First-principles data

formula; case; functional; remark; result
hydroxylated monoclinic HfO2 (-111) facet with 2.3 terminal OH and 2.3 μ-OH groups per nm²; "N atom (in C12H29N3Ta; bonded to C and Ta, and to Hf of the surface) of the adsorbed product of the step O-H* + Ta(NtBu)(NEt2)3 → O-Ta(NtBu)(NEt2)2* + HNEt2, θ = 0.76 nm⁻²"; r2SCAN on r2SCAN+rVV10 geometries; the product may have lower forms; "initial-state Bader charge of N (no core hole) -1.37 e; QTAIM charge of N in the presence of the core hole, including the hole's charge -1.22 e; ΔN_Bader of the adsorbate (core-hole state minus ground state, overestimates charge transfer) 0.30"
cubic diamond (C); substitutional magnesium dopant complexed with a substitutional boron dopant, charge 0, spin 1/2, about Cs symmetry, nucleus: C with 3 C at 1.48 to 1.50 Å and 1 Mg at 1.92 Å, with the most spin; r2SCAN on HSE06 geometries; in a test radical the isotropic part was over 25% off the all-electron value; "carbon-13 contact hyperfine coupling 98.3 MHz; axial component b of the carbon-13 hyperfine tensor (A∥ = a + 2b) 54.6 MHz"